Task: estimate the hybrid DFT (HSE06) result for C on Si's site with added F near the interface of nitrided SiO2 on the polar faces of 4H-SiC (d = 5.8 Å into 4H-SiC, interface 1, 4H-SiC (0001) (Si face)/nitrided SiO2) (remark: one site in one model).
Answer: net spin moment of the cell at charge 0 1 μB and Hirshfeld spin population of the most spin-polarized atom, C, charge state 0 0.45 μB